r2SCAN molecular dynamics run on pristine Si(100) in the p(2×2) buckled-dimer reconstruction after an uptake of 8.5 Cl atoms nm⁻², recoil ejection of SiCl3 from the surface, 1.18 nm² cell, 0 K, one simulation of a 3.378 eV kick along the outward normal to the whole SiCl₃ unit, which is anchored by 1 Si-Si bond and whose Si sits 1.35 Å below the top atom (remark: may be off, as the trajectory didn't conserve energy well) finished: force pulling the SiCl3 back (at 23.68 fs) = 1.70 eV/Å, force pulling the SiCl3 back (at 51.5 fs) = 1.90 eV/Å, force pulling the SiCl3 back (at 87.27 fs) = 1.98 eV/Å, force pulling the SiCl3 back (at 158.82 fs) = 0.73 eV/Å, force pulling the SiCl3 back (at 425.12 fs) = -0.11 eV/Å